Calculated properties

- Ir2Sn3 [P-3m1, No. 164]: r²SCAN, from the Fermi surface mean plasma energy ħω_p 4.37 eV
- Ca2Mo2C3 [C2/m, No. 12], (31-1) surface plane: GGA-PBEsol WF 3.43 eV